DFT results

The (010) surface of Pd2AsTe (P21/c) (16.1 Å film) was studied in hybrid DFT (HSE06) (remark: doubtful: it includes the strain energy of another functional's geometry), where its E_surf equals 0.69 J/m².

a (010)-oriented monoclinic BiSn2Au3 surface (P21/m, no. 11) (slab thickness = 8.4 Å) was studied in DFT (r2SCAN), where its E_surf equals 0.54 J/m².

The (110) surface of V2MoPd (P4/mmm) (6.5 Å film) was studied in vdW-DF3-opt2 (remark: doubtful: it includes the strain energy of another functional's geometry), where its E_surf equals 2.47 J/m².

Within r²SCAN+SOC, a (110)-oriented orthorhombic IrV2Ti surface (Ama2, no. 40) (slab thickness = 7.8 Å) (remark: doubtful: it includes the strain energy of another functional's geometry) is found to have an E_surf of 3.07 J/m².

a (010)-oriented orthorhombic Ni2Ti2GeSi surface (Pmc21, no. 26) (slab thickness = 7.0 Å) was studied in DFT (r2SCAN), where its E_surf equals 2.42 J/m².

a (100)-oriented monoclinic CoBa2B2O6 surface (C2/m, no. 12) (slab thickness = 12.5 Å) was studied in hybrid DFT (HSE06) (remark: not the ground state), where its E_surf equals 0.63 J/m².

The (010) surface of CaIrO4 (P21/c) (5.1 Å film) was studied in MACE-MPA-0 (machine-learned potential), where its E_surf equals 0.73 J/m².

a (001)-oriented orthorhombic WV2Si6 surface (C222, no. 21) (slab thickness = 12.7 Å) was studied in DFT (PBEsol), where its E_surf equals 2.37 J/m².

Within hybrid DFT (HSE06), a (100)-oriented tetragonal YLaSbO2 surface (I4mm, no. 107) (slab thickness = 5.9 Å) (remark: doubtful: it includes the strain energy of another functional's geometry) is found to have an E_surf of 0.86 J/m².

a (001)-oriented orthorhombic NiNbB2 surface (Pnma, no. 62) (slab thickness = 8.1 Å) was studied in r²SCAN+rVV10, where its E_surf equals 3.42 J/m².

Within DFT (r2SCAN), a (110)-oriented monoclinic TlThTe2Br surface (P21/m, no. 11) (slab thickness = 8.0 Å) is found to have an E_surf of 0.38 J/m².

Within vdW-DF3-opt2, a (110)-oriented monoclinic Zr8N3O2 surface (C2/m, no. 12) (slab thickness = 11.0 Å) (remark: doubtful: it includes the strain energy of another functional's geometry) is found to have an E_surf of 2.04 J/m².

Within DFT (r2SCAN), the (010) surface of Rb2BaSn2Se4 (C2/m) (8.5 Å film) is found to have an E_surf of 0.25 J/m².

The (010) surface of MoIr5 (C2/m) (7.7 Å film) was studied in hybrid DFT (HSE06) (remark: doubtful: it includes the strain energy of another functional's geometry), where its E_surf equals 3.53 J/m².

a (10-11)-oriented rhombohedral Y4SeS2 surface (R-3m, no. 166) (slab thickness = 16.6 Å) was studied in DFT (r2SCAN), where its E_surf equals 1.11 J/m².

a (101)-oriented tetragonal Ag2AuMg3 surface (P4/mmm, no. 123) (slab thickness = 9.3 Å) was studied in hybrid DFT (HSE06) (remark: doubtful: it includes the strain energy of another functional's geometry), where its E_surf equals 1.08 J/m².

The (10-10) surface of Y3PdZn3Ge2 (P-62m) (17.8 Å film) was studied in hybrid DFT (HSE06) (remark: doubtful: it includes the strain energy of another functional's geometry), where its E_surf equals 1.42 J/m².

a (101)-oriented tetragonal Ti2Sm2O5S2 surface (I4/mmm, no. 139) (slab thickness = 3.7 Å) was studied in DFT (PBEsol), where its E_surf equals 0.75 J/m².

Within PET-OMAD-S (machine-learned potential), a (100)-oriented tetragonal ZnPdPtSc surface (I-4m2, no. 119) (slab thickness = 4.1 Å) is found to have an E_surf of 1.52 J/m².

Within DFT (PBEsol), a (110)-oriented tetragonal BiNbZr2 surface (P4/mmm, no. 123) (slab thickness = 15.5 Å) is found to have an E_surf of 1.36 J/m².

a (110)-oriented tetragonal ZnCuLa4 surface (P4/mmm, no. 123) (slab thickness = 5.2 Å) was studied in WC (remark: doubtful: it includes the strain energy of another functional's geometry), where its E_surf equals 1.00 J/m².

Within DFT (r2SCAN), a (001)-oriented orthorhombic FeNb8 surface (Fmmm, no. 69) (slab thickness = 13.6 Å) (remark: doubtful: it includes the strain energy of another functional's geometry) is found to have an E_surf of 2.36 J/m².

Within DFT (r2SCAN), a (10-10)-oriented hexagonal Ni2BaGe surface (P63/mmc, no. 194) (slab thickness = 10.7 Å) is found to have an E_surf of 1.25 J/m².

Within DFT (r2SCAN), a (11-20)-oriented rhombohedral CuRb2Cs3Sb2 surface (R-3m, no. 166) (slab thickness = 12.5 Å) is found to have an E_surf of 0.28 J/m².

a (100)-oriented orthorhombic ordered PbSe0.5Te0.5 surface (Pmmn, no. 59) (slab thickness = 13.3 Å) was studied in r²SCAN+rVV10+SOC (remark: doubtful: it includes the strain energy of another functional's geometry), where its E_surf equals 0.37 J/m².

a (001)-oriented monoclinic HfTe2Cl2 surface (C2/m, no. 12) (slab thickness = 12.9 Å) was studied in DFT (PBEsol), where its E_surf equals 0.05 J/m².

Within HISS, the (100) surface of CdSe (Pmmn) (8.6 Å film) (remark: doubtful: it includes the strain energy of another functional's geometry) is found to have an E_surf of 0.31 J/m².

Within DFT (r2SCAN), a (11-20)-oriented rhombohedral NbCaO3 surface (R3c, no. 161) (slab thickness = 5.6 Å) is found to have an E_surf of 1.28 J/m².

a (100)-oriented monoclinic BiAuBaSe3 surface (P21/m, no. 11) (slab thickness = 8.4 Å) was studied in vdW-DF-cx (remark: doubtful: it includes the strain energy of another functional's geometry), where its E_surf equals 0.65 J/m².

a (010)-oriented orthorhombic Rh6VMg5 surface (Cmmm, no. 65) (slab thickness = 19.4 Å) was studied in DFT (PBEsol), where its E_surf equals 1.53 J/m².

Within DFT (r2SCAN), a (101)-oriented tetragonal AgNiCaGe surface (P4/nmm, no. 129) (slab thickness = 11.0 Å) is found to have an E_surf of 0.66 J/m².

Within hybrid DFT (HSE06), the (001) surface of YNbSi (P4/nmm) (15.4 Å film) (remark: doubtful: it includes the strain energy of another functional's geometry) is found to have an E_surf of 0.87 J/m².